First-principles data

| crystal | case | method | mean anion–cation relative displacement [Å] | path-averaged dynamical charge of the anion [e] |
|---|---|---|---|---|
| polar orthorhombic (Pca21) HfO2 with Ba on 3.12% of the cation sites and compensating vacancies on 1.56% of the O sites | uniform cation-plane-crossing switching path through Pbcm (oxygen crosses), (111) film, ε_biax = +1%, one quasirandom Hf31BaO63 cell | r2SCAN+rVV10 | 0.693 | -2.05 |